HSE06-D3(BJ)//r²SCAN+rVV10 run on amorphous HfO2 with 6.7 OH per nm², reaction [C2H5O]* + Hf(NEtMe)4 → NEtMe* + [C2H5O]Hf(NEtMe)3 (Hf(NEtMe)4 = tetrakis(ethylmethylamido)hafnium) at a full inhibitor layer of ethanol (bound by EtOH + OH* → C2H5O* + H2O; 5.9 per nm²), 1.19 nm² cell (remark: not checked against measurements; crowded by its periodic images; from a constrained structure, not a true saddle; one patch of a glass that a learned potential made) finished: energy barrier with respect to the adsorbed state = 3.12 eV